MACE-MPA-0 (machine-learned potential) run on Ti2Cr2C3 (R3m) finished: shear modulus (Hill average) = 93.83 GPa, Young's modulus (Hill average) = 244.0 GPa, elastic constant C11 = 347.2 GPa, elastic constant C12 = 114.8 GPa, elastic constant C13 = 135.2 GPa, elastic constant C33 = 372.4 GPa
PBEsol run on CuFe2Si (Fm-3m) (remark: doubtful) finished: shear modulus (Hill average) = 88.20 GPa, Young's modulus (Hill average) = 234.4 GPa, Poisson's ratio (Hill average) = 0.329, longitudinal speed of sound in a polycrystal = 6.611 km/s, transverse speed of sound in a polycrystal = 3.339 km/s, elastic Debye temperature = 506.3 K
SevenNet-l3i5 (machine-learned potential) run on SrPdF₆ (No. 148) finished: shear modulus (Hill average) = 9.46 GPa, Young's modulus (Hill average) = 24.75 GPa, elastic constant C11 = 31.51 GPa, elastic constant C12 = 9.73 GPa, elastic constant C13 = 19.21 GPa, elastic constant C33 = 43.06 GPa
MACE-MPA-0 (machine-learned potential) run on YCdAsO (No. 129), fixed YZnAsO cell finished: shear modulus (Hill average) = 31.33 GPa, Young's modulus (Hill average) = 85.83 GPa, elastic constant C11 = 186.7 GPa, elastic constant C12 = 114.9 GPa, elastic constant C13 = 83.45 GPa, elastic constant C33 = 112.1 GPa
MACE-MPA-0 (machine-learned potential) run on Ni4Ag5Cu (P4/mmm) finished: shear modulus (Hill average) = 45.90 GPa, Young's modulus (Hill average) = 121.6 GPa, elastic constant C11 = 195.7 GPa, elastic constant C12 = 59.64 GPa, elastic constant C13 = 99.65 GPa, elastic constant C33 = 135.3 GPa
PET-OMat-S (machine-learned potential) run on Sr2CuFeO3Se (P4/nmm) finished: shear modulus (Hill average) = 40.96 GPa, Young's modulus (Hill average) = 105.9 GPa, elastic constant C11 = 150.0 GPa, elastic constant C12 = 77.56 GPa, elastic constant C13 = 54.02 GPa, elastic constant C33 = 110.4 GPa
SevenNet-l3i5 (machine-learned potential) run on InGa₅AsSb₅ (No. 156) finished: shear modulus (Hill average) = 17.72 GPa, Young's modulus (Hill average) = 44.17 GPa, elastic constant C11 = 54.62 GPa, elastic constant C12 = 17.08 GPa, elastic constant C13 = 14.72 GPa, elastic constant C33 = 59.20 GPa
SevenNet-l3i5 (machine-learned potential) run on TiFe₅Co₃ (No. 44) finished: shear modulus (Hill average) = 76.90 GPa, Young's modulus (Hill average) = 205.8 GPa, Poisson's ratio (Hill average) = 0.338, longitudinal speed of sound in a polycrystal = 6.290 km/s, transverse speed of sound in a polycrystal = 3.113 km/s, elastic Debye temperature = 458.0 K
MACE-MPA-0 (machine-learned potential) run on TiZnGa (No. 194) finished: shear modulus (Hill average) = 84.74 GPa, Young's modulus (Hill average) = 203.7 GPa, elastic constant C11 = 243.3 GPa, elastic constant C12 = 57.91 GPa, elastic constant C13 = 64.53 GPa, elastic constant C33 = 174.3 GPa
PET-OMat-S (machine-learned potential) run on CeFe₂In₃ (No. 191) finished: shear modulus (Hill average) = 36.59 GPa, Young's modulus (Hill average) = 93.73 GPa, elastic constant C11 = 107.5 GPa, elastic constant C12 = 44.60 GPa, elastic constant C13 = 52.80 GPa, elastic constant C33 = 131.0 GPa
MACE-MPA-0 (machine-learned potential) run on ScAu₂Sn (No. 166) finished: shear modulus (Hill average) = 11.26 GPa, Young's modulus (Hill average) = 32.46 GPa, elastic constant C11 = 94.13 GPa, elastic constant C12 = 90.99 GPa, elastic constant C44 = 30.43 GPa, highest zone-centre vibration of the computed cell = 152.3 cm⁻¹
SevenNet-0 (machine-learned potential) run on Zr6Co4Si3Ge3 (Amm2) finished: shear modulus (Hill average) = 47.52 GPa, Young's modulus (Hill average) = 129.4 GPa, Poisson's ratio (Hill average) = 0.361, longitudinal speed of sound in a polycrystal = 5.604 km/s, transverse speed of sound in a polycrystal = 2.611 km/s, elastic Debye temperature = 346.2 K